First-principles data

Calculations on triclinic C14H10N4O4 (P-1) with r2SCAN+rVV10 yield an electrons per atom (filled shells, C 2p) of 2.6, a band centre from the valence band top (filled shells, C 2p) of -5.19 eV, an electrons per atom (filled shells, H 1s) of 0.6, a band centre from the valence band top (filled shells, H 1s) of -6.13 eV, an electrons per atom (filled shells, O 2p) of 4.7 and a band centre from the valence band top (filled shells, O 2p) of -3.57 eV.